{"compound": "ilmenite-type NiTiO3", "method": "r2SCAN", "B_0 [GPa]": 202}
{"compound": "SnGe20Si11", "space_group": "I-42m", "method": "r2SCAN", "B_0 [GPa]": 79}